First-principles data

| formula | symmetry | case | functional | remark | result |
|---|---|---|---|---|---|
| Ni2Al3 | No. 164 | Rh atom occupying a Ni lattice site, chemical potentials bounded by the elemental phases or spontaneous vacancy formation, competing compounds not considered | optB86b-vdW on r2SCAN geometries | not checked against measurements | solution energy (Ni-rich, Rh from bulk Rh) -0.43 eV; solution energy (Al-rich, Rh from bulk Rh) -1.97 eV |
| Si-rich a-SiN:H (13% H) containing one added Rh atom | - | charge state q = +1, electron chemical potential at midgap, average over the cells' most stable sites | PBEsol on r2SCAN geometries | not checked against measurements; the glass is a bond-switching model; the glass settled further in some cells | solution energy (against bulk Rh) 0.89 eV; solution energy (against a free Rh atom) -5.79 eV |
| hafnium monocarbide | No. 225 | Zn atom occupying a C lattice site, chemical potentials bounded by the elemental phases or spontaneous vacancy formation, competing compounds not considered | DFT (r2SCAN) | not checked against measurements | solution energy (Hf-rich, Zn from bulk Zn) 2.54 eV; solution energy (C-rich, Zn from bulk Zn) 3.99 eV |
| ditantalum nitride | No. 162 | vanadium interstitial defect | RPBE on r2SCAN geometries | not checked against measurements | solution energy (against bulk V) 6.30 eV |
| titanium disilicide | No. 70 | I at a vacancy trap on the Ti sublattice, I with 4 Ti and 10 Si neighbors, one Si leaving its site to form the antisite Si_Ti, incl. vacancy formation, μ_I from HI consumed and H2 released, μ_Ti from pure Ti | DFT (r2SCAN) | not checked against measurements | solution energy (without zero-point energy) 6.67 eV; solution energy (with zero-point energy) 6.69 eV |
| purple gold | No. 225 | Ni atom occupying an Au lattice site | optB86b-vdW on r2SCAN geometries | not checked against measurements | solution energy (against bulk Ni and bulk Au) -0.18 eV |
| Ti2AlC | No. 194 | Cr interstitial defect | optB86b-vdW on r2SCAN geometries | not checked against measurements | solution energy (against bulk Cr) 2.23 eV |
| ZrB2 | P6/mmm | Ti on Zr's site | optB86b-vdW on r2SCAN geometries | not checked against measurements; may not be converged with the cell's size | solution energy (against bulk Ti and bulk Zr) 0.30 eV |
| rhodium aluminide | No. 221 | Ar at a vacancy trap on the Al sublattice, Ar neighbors: 8 Rh + 6 Al, incl. vacancy formation energy, μ(Ar) from Ar(g), μ(Al) from elemental Al | RPBE on rescaled r2SCAN geometries | not checked against measurements | solution energy (without zero-point energy) 8.05 eV; solution energy (with zero-point energy from r2SCAN) 8.10 eV |
| Ta4N5 | No. 87 | Ni atom occupying a Ta lattice site, chemical potentials bounded by the elemental phases or spontaneous vacancy formation, competing compounds not considered | RPBE on r2SCAN geometries | not checked against measurements | solution energy (Ta-rich, Ni from bulk Ni) 3.04 eV; solution energy (N-rich, Ni from bulk Ni) 1.27 eV |
| excess Au atom in non-crystalline Al2O3 | - | charge state q = +3, electron chemical potential at midgap, average over the cells' most stable sites | r2SCAN+rVV10 on r2SCAN geometries | not checked against measurements; a learned potential made the glass | solution energy (against bulk Au) 6.51 eV; solution energy (against a free Au atom) 2.69 eV |
| iridium monosilicide | No. 62 | Hf atom occupying a Si lattice site, chemical potentials bounded by the elemental phases or spontaneous vacancy formation, competing compounds not considered | PBEsol on r2SCAN geometries | not checked against measurements | solution energy (Ir-rich, Hf from bulk Hf) -0.57 eV; solution energy (Si-rich, Hf from bulk Hf) 0.89 eV |
| excess Pt atom in non-crystalline Ni60Nb40 | - | relaxed from the largest voids, site-averaged | PBEsol on r2SCAN geometries | not checked against measurements; a learned potential made the glass | solution energy (against bulk Pt) -0.48 eV; solution energy at the easiest hop's saddle (against bulk Pt) 1.05 eV |
| cobalt | No. 194 | He interstitial defect, ferromagnetic, most stable site, He taken from He gas | r2SCAN on rescaled RPBE geometries | not checked against measurements; this functional tends to overestimate metals' moments | solution energy (without zero-point energy) 4.62 eV; solution energy (with zero-point energy from RPBE) 4.71 eV |
| dititanium nitride | No. 136 | Rh interstitial defect | RPBE on r2SCAN geometries | not checked against measurements | solution energy (against bulk Rh) 3.51 eV |
| niobium metal | No. 229 | substitutional Ag atom | PBEsol on r2SCAN geometries | not checked against measurements | solution energy (against bulk Ag) 0.41 eV |
| interstitial Ba atom in porous organosilicate glass (SiCOH) with two methyls per three Si atoms | - | charge state q = +2, electron chemical potential at midgap, average over the cells' most stable sites | r2SCAN+rVV10 on r2SCAN geometries | not checked against measurements; the glass is a bond-switching model | solution energy (against bulk Ba) -1.63 eV; solution energy (against a free Ba atom) -3.82 eV |
| niobium disilicide | No. 180 | vanadium interstitial defect | DFT (r2SCAN) | not checked against measurements | solution energy (against bulk V) 3.31 eV |
| Ti2CN | I41/amd | interstitial Cr, an ordered alloy | optB86b-vdW on r2SCAN geometries | not checked against measurements | solution energy (against bulk Cr) 6.89 eV |
| an extra Bi atom in amorphous W2C | - | relaxed from the largest voids, mean over sites | PBEsol on r2SCAN geometries | not checked against measurements; a learned potential made the glass; an estimate, as the glass settled further at some sites | solution energy (against bulk Bi) 3.93 eV |
| niobium mononitride | No. 187 | Cd atom occupying a Nb lattice site | DFT (r2SCAN) | not checked against measurements; a structure wasn't relaxed in its final electronic state | solution energy (against bulk Cd and bulk Nb) 5.28 eV |
| TaN | P-62m | interstitial Ni | RPBE on r2SCAN geometries | not checked against measurements; may not be converged with the cell's size | solution energy (against bulk Ni) 5.56 eV |
| TiTaN2 | I41/amd | Bi on Ta's site, an ordered alloy | RPBE on r2SCAN geometries | not checked against measurements | solution energy (against bulk Bi and bulk Ta) 6.72 eV |
| tungsten mononitride | No. 221 | Fe atom occupying a N lattice site | DFT (r2SCAN) | not checked against measurements | solution energy (against bulk Fe and N2) 2.53 eV |
| zirconium monocarbide | No. 225 | Os atom occupying a Zr lattice site, chemical potentials bounded by the elemental phases or spontaneous vacancy formation, competing compounds not considered | DFT (r2SCAN) | not checked against measurements | solution energy (Zr-rich, Os from bulk Os) 3.55 eV; solution energy (C-rich, Os from bulk Os) 2.40 eV |
| IrAl | Pm-3m | Zr on Ir's site | DFT (r2SCAN) | not checked against measurements; the ideal crystal is unstable in this method; a structure wasn't relaxed in its final electronic state; may not be converged with the cell's size | solution energy (against bulk Zr and bulk Ir) 2.97 eV |
| tungsten disilicide | No. 139 | Ge atom occupying a W lattice site | PBEsol on r2SCAN geometries | not checked against measurements; may not be converged with the cell's size | solution energy (against bulk Ge and bulk W) 5.24 eV |
| WC | P-6m2 | Pd on C's site | optB86b-vdW on r2SCAN geometries | not checked against measurements | solution energy (against bulk Pd and diamond) 7.82 eV |
| ScAl | Pm-3m | Bi on Sc's site | PBEsol on r2SCAN geometries | not checked against measurements; may not be converged with the cell's size | solution energy (against bulk Bi and bulk Sc) 2.15 eV |
| molybdenum monocarbide | No. 187 | Au atom occupying a Mo lattice site, chemical potentials bounded by the elemental phases or spontaneous vacancy formation, competing compounds not considered | DFT (r2SCAN) | not checked against measurements | solution energy (Mo-rich, Au from bulk Au) 5.03 eV; solution energy (C-rich, Au from bulk Au) 4.60 eV |
| an extra Ag atom in amorphous TiO2 | - | charge +1, Fermi level at mid-gap, mean over cells' lowest sites | PBEsol on r2SCAN geometries | not checked against measurements; a learned potential made the glass | solution energy (against bulk Ag) 0.20 eV; solution energy (against a free Ag atom) -2.88 eV |
| added Ti atom in a-SiCN:H (H content 21 at.%) | - | charge state 0, ground-state site in each structural model, averaged over models | DD-PBE0 on r2SCAN geometries | not checked against measurements; the glass is a bond-switching model; the guest binds to a flaw of the glass in some cells | solution energy (against a free Ti atom) -6.56 eV |